First-principles data

formula & symmetry & case & experimental value & method & remark & result \\
\hline
Sn$_2$SiS$_4$ & Cm & - & - & DFT-PBEsol & doubtful: it relaxed to a cell whose proportions differ from the given one's by over 8% & volume per atom 25.5 Å³/atom \\
hafnium ruthenium carbide (HfRu$_3$C) & Pm$\bar{3}$m & - & - & r2SCAN-L & - & DOS within ~0.4 eV of E$_F$ 0.329 states/eV per atom \\
niobium molybdenum nitride (NbMoN) & P4/nmm & (100) face, 7.7-Å-thick slab & - & HISS & - & calculated band gap E$_g$ 0.00 eV \\
intermetallic Ti$_6$VRh$_5$ & C2/m & point defect Cu$_{Rh}$ (next to 4 Rh, 8 Ti and 2 V), 1/15 substitution & - & r2SCAN+rVV10 & - & DOS within ~0.4 eV of E$_F$ 0.785 states/eV per atom \\
intermetallic Au$_6$Ag$_5$In & Immm & - & - & PET-MAD-S 1.6 (machine-learned potential) & - & lowest optical phonon frequency at Γ (imaginary shown as negative) 48.03 1/cm \\
intermetallic LaNi$_4$Zn$_2$ & I4/mmm & (101) face, 11.7-Å-thick slab & - & DFT-r2SCAN & - & mean nearest-neighbor separation 2.454 Å; film thickness (nucleus to nucleus) 9.841 Å; minimum distance between any two atoms 2.334 Å \\
SrAs$_2$O$_6$ & P6$_3$/mcm & (10$\bar{1}$1) face, 3.9-Å-thick slab & - & r2SCAN+D3(BJ) & - & EA 3.92 eV \\
NiNb$_2$S$_4$Se$_2$ & - & point defect Sb$_{S}$ (next to 3 Nb) in a sheet, 1/12 substitution & - & HISS & doubtful & workfunction 5.25 eV \\
intermetallic ScZn$_2$Ga$_2$ & I4/mmm & point defect Si$_{Ga}$, 1/10 substitution & - & GAM & - & DOS within ~0.4 eV of E$_F$ 0.269 states/eV per atom \\
Hf$_2$TaS$_3$Te$_3$ & - & point defect Bi$_{Te}$ (site 2 of 3) in a sheet, 1/9 substitution & - & DFT-PBEsol & - & DOS within ~0.4 eV of E$_F$ 0.396 states/eV per atom \\
scandium copper silicide (Sc$_3$Cu$_4$Si$_2$) & P$\bar{6}$2m & (10$\bar{1}$0) face, 11.0-Å-thick slab & - & WC & - & workfunction 3.17 eV \\
α-arsenic telluride & - & point defect Ga$_{As}$ (6-fold site), 1/12 substitution & undoped As2Te3 (C2/m): band gap 1.0 eV (298 K) & r2SCAN+rVV10 & - & calculated largest energy gap near the Fermi level 0.306 eV; calculated ε(lowest unoccupied) − ε(highest occupied) 0.306 eV \\